Computed values

formula; space group; case; functional; remark; formation energy [eV]
platinum ditelluride; P-3m1; neutral tellurium-on-platinum antisite (Te_{Pt}), Te-rich limit, 27-atom supercell; PBEsol; doubtful; 0.80
Li15Si4; I-43d; neutral vacant silicon site (Va_{Si}), Li-rich limit, 38-atom supercell; PBEsol; -; -0.11